Calculated properties

HSE06 gives ZnSnCl₆ [No. 143] a mean atomic volume of 25.5 Å³/atom.
PBEsol gives Cd2SnS3 [Immm] a mean atomic volume of 21.0 Å³/atom.
PBEsol gives LiScZrCoCu₂Al₃ [No. 6] a mean atomic volume of 15.5 Å³/atom.
MACE-MPA-0 (machine-learned potential) gives Ni₁₀CuPd [No. 187] a mean atomic volume of 11.5 Å³/atom.